{"formula": "ordered MoS0.5SeTe0.5", "sg": "P3m1", "case": "under an applied pressure of 2 GPa", "xc": "PET-OMAD-S+D3(BJ) (machine-learned potential)", "remark": "without LO-TO splitting", "top optical phonon [cm-1]": 428}